GGA-PBEsol gives LaPrSc2Pt4Zn2 (C222, no. 21) a net magnetic moment μ of 0.24 μB/atom.

GGA-PBEsol gives LiCo2GaO4 (I-42m) a net magnetic moment μ of 0.00 μB/atom.

HSE06+D3(BJ) predicts that VSn3Se8 (P2/m, no. 10) (remark: doubtful: it relaxed to a cell whose proportions differ from the given one's by over 8%) has a net magnetic moment μ of 0.14 μB/atom.

TM gives L12 MnNi3 (Pm-3m) (+2% uniaxial strain along [001]) a net magnetic moment μ of 1.29 μB/atom. In experiments on unstrained MnNi3 (Cu3Au(L1_2) type, ordered, Pm-3m), the saturation moment per atom is 1.1 μB (extrapolated to 0 K, highest reported value).

r²SCAN predicts that BaNiBiO6 (P312, no. 149) (in the BaPtBiO6 lattice) has a net magnetic moment μ of 0.11 μB/atom.

r²SCAN predicts that FeN4 (P-1, no. 2) (biaxial ε∥ = -3%, (001) plane) has a net magnetic moment μ of 0.00 μB/atom.

HSE predicts that Rb4RhO4 (C2/m, no. 12) has a net magnetic moment μ of 0.33 μB/atom.

HSE predicts that MnFeF6 (R-3, no. 148) (remark: not the ground state) has a net magnetic moment μ of 1.12 μB/atom.